Calculated properties

TiMoRu₃Co₃ (space group P4̄m2, #115); r²SCAN-L; volume: 12.8 Å³/atom
Ti₅VNiPd (space group Pmm2, #25), under biaxial strain of +4.5% in the (100) plane; HSE; calculated band gap: 0.00 eV
BeSiP₂ (space group I4̄2d, #122); r²SCAN; volume: 16.7 Å³/atom
InPbCrF₆ (space group P3, #143); LDA+U+SOC; net magnetic moment: 0.33 μB/atom
ZrWS₄ (space group Cm, #8); r²SCAN+D3(BJ); density: 5.624 g/cm³; mean distance to the nearest neighbour: 2.442 Å; lattice constant a: 12.37 Å; lattice constant b: 3.322 Å; lattice constant c: 5.891 Å; β of the conventional cell: 100.2 °
InGa₂P₃ (space group P3m1, #156), under biaxial strain of -1.6% in the (0001) plane; r²SCAN; energy relative to the unstrained cell: 6.507 meV/atom; mean in-plane stress, positive in tension: -2.955 GPa
Mg₃ScGaO₆ (space group R3m, #160); r²SCAN (remark: without LO-TO splitting); highest zone-center phonon frequency: 707 cm-1
Ir₃Ga₂Al (space group P4/mmm, #123); r²SCAN (remark: without LO-TO splitting); highest zone-center phonon frequency: 379 cm-1
Nb₃Hg (space group Pm3̄n, #223); HISS; density of states within about 0.2 eV of the Fermi level: 1.235 states/eV per atom
Ir₄Tl₄AlB (space group C2/m, #12); GGA-PBEsol; lowest optical phonon at the zone centre (negative if imaginary): 48.87 cm⁻¹
Mg4Au4GaSn3 (space group P-43m); GGA-PBEsol; volume: 21.5 Å³/atom
ordered BeZn₀.₅Hg₀.₅S₂ (space group P4̄2m, #111), under biaxial strain of +0.5% in the (001) plane; GGA-PBEsol; calculated band gap: 1.89 eV
Ru2IrNi2Al5 (space group P4mm), +3% uniaxial strain along [100], other dimensions held; GGA-PBEsol; electron-phonon coupling constant λ: 0.275; electrons' mean free path at 300 K: 10.87 nm
SrPbLaTaO6 (space group Cm); SevenNet-0 (machine-learned potential); bulk modulus: 109 GPa
LuInB₂O₆ (space group R3̄, #148); PET-OMAD-S (machine-learned potential); lowest optical phonon at the zone centre (negative if imaginary): 109.1 cm⁻¹; mean lattice thermal conductivity at 300 K: 6.034 W/(m K); lattice thermal conductivity across the c axis at 300 K: 6.193 W/(m K); lattice thermal conductivity along the c axis at 300 K: 5.717 W/(m K); mean lattice thermal conductivity at 300 K with a single isotope of each element: 6.062 W/(m K)
Zr₄PtCu (space group Cmmm, #65); r²SCAN; lowest optical phonon at the zone centre (negative if imaginary): 53.86 cm⁻¹
LuZrPSe (space group R3m); PET-MAD-S 1.6 (machine-learned potential); shear modulus (Hill average): 57.12 GPa; Young's modulus (Hill average): 144.2 GPa; elastic constant C11: 161.4 GPa; elastic constant C12: 53.91 GPa; elastic constant C13: 75.72 GPa; elastic constant C33: 186.1 GPa
ZnNbF₆ (space group P312, #149), under biaxial strain of +2.4% in the (0001) plane; GGA-PBEsol; calculated band gap: 0.00 eV
Ag₂CaPbBr₆ (space group R3, #146); HSE; calculated smallest direct gap: 3.855 eV
MgPd₃Ag₂ (space group P3̄m1, #164); GGA-PBEsol; formation energy: -0.30 eV/atom
Sc₂AlN₃ (space group P3̄m1, #164), under biaxial strain of -1% in the (0001) plane; HSEsol; calculated band gap: 1.32 eV
SrLaAuSTe2 (space group Cmcm), +0.8% biaxial strain in the (001) plane; PBEsol+D3; calculated smallest direct gap: 0.768 eV
Ti2CoIr2CuGa2 (space group P-4m2); HSE; formation energy: -0.76 eV/atom
SrSb₂SnO₆ (space group R3, #146); HSE12; calculated band gap: 4.55 eV
scheelite LuNbO4 (space group I41/a), +1% biaxial strain in the (001) plane; r²SCAN; volume: 12.0 Å³/atom
Cu₂SnSb (space group R3̄m, #166), keeping the Au₂SnSb lattice; GGA-PBEsol; mean distance to the nearest neighbour: 2.789 Å; mean distance from the Cu site to its 6 nearest neighbours: 2.827 Å
LaTi₂CoPd (space group I4mm, #107); r²SCAN; lowest optical phonon at the zone centre (negative if imaginary): 109.1 cm⁻¹
ZrIrGa₅ (space group P4/mmm, #123); PET-OMat-S (machine-learned potential); shear modulus (Hill average): 48.40 GPa; Young's modulus (Hill average): 126.5 GPa; elastic constant C11: 181.3 GPa; elastic constant C12: 57.80 GPa; elastic constant C13: 77.07 GPa; elastic constant C33: 197.6 GPa
ordered Mg₀.₅Cd₀.₂₅Zn₀.₂₅S (space group I4̄2m, #121); r²SCAN+D3(BJ); volume: 22.1 Å³/atom
Nb₃Ru (space group Pm3̄n, #223); r²SCAN; phonon-limited resistivity at 300 K: 28.1 μΩ cm
Ga₄N₃Sb (space group P3m1, #156); GFN1-xTB (tight binding); lowest optical phonon at the zone centre (negative if imaginary): 24.85 cm⁻¹
Pb₂CaBiBr₂Cl (space group P4/mmm, #123); HISS; bulk modulus: 33 GPa